Formula; Space group; Case; Theory; Remark; Result
thortveitite-type scandium pyrogermanate; -; Mg_i; r²SCAN; with the framework broken; binding energy of a single interstitial Mg atom 0.17 eV
intermetallic Ca3Ga2Sn2; Immm, orthorhombic; -; r²SCAN; -; "shear modulus 30 GPa; elastic modulus (E) 74 GPa"
intermetallic La5Ni2Al3; Cmcm, orthorhombic; -; r²SCAN; -; "shear modulus 21 GPa; elastic modulus (E) 55 GPa"
Mg3BiSb (magnesium bismuth antimonide); P3m1, trigonal; -; r2SCAN+rVV10; -; bulk modulus B_0 45 GPa